Calculated properties

Formula & Symmetry & Case & Theory & Remark & Result \\
\hline
copper antimonide Cu$_8$Sb & - & (110)-oriented film, thickness ≈ 11 Å, Mn substituted for the outermost Cu & DFT (LDA) & - & vacuum work function 4.16 eV \\
Sn6GeO8 & P63mc & - & DFT (r2SCAN) & - & calculated largest gap near E$_F$ 2.148 eV; calculated energy gap between occupied and unoccupied states 2.148 eV \\
AsTe2 & - & (0001) film, about 11 Å thick & DFT (PBEsol) & - & vacuum work function 5.12 eV \\
CaMg5As4 & P-3m1 & (11-20) surface, 4.3 Å film & SG4 & - & VBM depth below vacuum 4.42 eV \\
scandium silver selenide ScAgSe$_2$ & P$\bar{3}$m1 & (10$\bar{1}$0)-oriented surface, 10.0 Å thin film & DFT (PBEsol) & - & VBM depth below vacuum 5.23 eV \\
lanthanum cobalt nitride LaCoN$_3$ & C2/m & (010)-oriented surface, 6.0 Å thin film & HISS & - & calculated energy gap 1.13 eV \\
(001)-oriented chromium(II) bromide surface & P4$_2$/mnm & 3.7 Å thin film & HISS & - & calculated energy gap 3.72 eV \\
Ir$_2$AgZn$_9$ intermetallic & P4/mmm & Ni$_{\mathrm{Zn}}$ defect (site 1 of 4), 1 in every 36 substituted & r2SCAN+rVV10 & - & density of states N(E) averaged over approximately E$_F$ ± 0.4 eV 0.285 states/eV per atom \\
NbRh & Pmma & Au substituting for Rh (site 1 of 2), 1 in 12 & rev-vdW-DF2 & doubtful: it includes the strain energy of another functional's geometry & substitutional energy 0.37 eV \\
HfZn$_3$Al$_2$Ga intermetallic & C2/m & - & DFT (PBEsol) & - & polycrystalline longitudinal elastic wave velocity v$_l$ 4.866 km s⁻¹; S-wave velocity of the polycrystalline material 2.807 km s⁻¹; θ$_D$ from the mean sound velocity 357.1 K \\
MgSbAs & Cmc2$_1$ & - & SOGGA & - & density of states N(E) averaged over approximately E$_F$ ± 0.4 eV 0.191 states/eV per atom \\
Zn2TaN3 & Cmc21 & (100) surface, 4.9 Å film & MACE-MPA-0 (machine-learned potential) & - & surface energy per unit area 0.98 J/m2 \\
TiWNi2Si2 & P21/m & (010) surface, 9.0 Å film & GAM & doubtful: it includes the strain energy of another functional's geometry & surface energy per unit area 3.27 J/m2 \\
Nb$_2$CN & P$\bar{6}$m2 & - & DFT (r2SCAN) & - & lattice constant a 3.036 Å; cell parameter along the c axis 10.95 Å \\
cesium manganese oxide Cs$_3$MnO$_3$ & P1 & - & DFT (PBEsol) & - & calculated largest gap near E$_F$ 1.040 eV; calculated energy gap between occupied and unoccupied states 1.040 eV \\
LaScGa2 & Fm-3m & (110) surface, 12.5 Å film & PET-OMat-S (machine-learned potential) & - & surface energy per unit area 0.89 J/m2 \\
Ni3Sn4 & R-3m & (10-11) surface, 10.5 Å film & BEEF-vdW & - & density of states N(E) averaged over approximately E$_F$ ± 0.2 eV 0.542 states/eV per atom \\
TlSbTeO6 & P312 & (11-20) surface, 10.6 Å film & DFT (r2SCAN) & - & average distance from each atom to its closest neighbor 1.992 Å; slab thickness between the outermost nuclei 10.61 Å; shortest interatomic distance 1.792 Å \\
In$_7$Al$_{28}$As$_{12}$S$_2$Sb$_{21}$ & P1 & intermediate pair configuration & DFT (PBEsol) & - & energy of the pair relative to the two isolated defects 0.059 eV \\
Bi$_3$SbO$_6$ & Pc & - & DFT (r2SCAN) & doubtful: it includes the strain energy of another functional's geometry & ΔH$_f$ -1.33 eV/atom \\
rubidium copper titanium telluride Rb$_2$Cu$_2$TiTe$_4$ & C222 & Mn$_{\mathrm{Cu}}$ defect (site 2 of 2), 1 in every 8 substituted & hybrid DFT (HSE06) & - & calculated energy gap between occupied and unoccupied states 0.380 eV; total spin magnetic moment of the cell 4 Bohr magnetons; maximum spin magnetic moment on a single atom 4.278 Bohr magnetons \\
Mo$_7$Ni intermetallic & Im$\bar{3}$m & - & optB86b-vdW & - & density of states N(E) averaged over approximately E$_F$ ± 0.4 eV 0.911 states/eV per atom \\
Ag2In2Sn & P4/mbm & (100) surface, 16.4 Å film & optB86b-vdW & - & vacuum work function 4.27 eV \\
scandium niobium silicide ScNbSi & P4/nmm & neutral V$_{\mathrm{Nb}}$ defect, 24-atom supercell, elemental reference states & DFT (PBEsol) & - & formation energy E$_f$ 2.28 eV \\